Simulation summary

r²SCAN+rVV10 gives BaMg5Sb4 (barium magnesium antimonide) (P-3m1, #164) (at T = 300 K) a cubic forces at classical thermal displacements percent of harmonic of 22, a four phonon percent of heat carrying phonons scattering of 17 and a tunnelling percent of conductivity of 14.
r²SCAN+U gives triclinic perovskite bismuth nickelate (at T = 300 K) a cubic forces at classical thermal displacements percent of harmonic of 15, a four phonon percent of heat carrying phonons scattering of 6 and a tunnelling percent of conductivity of 12.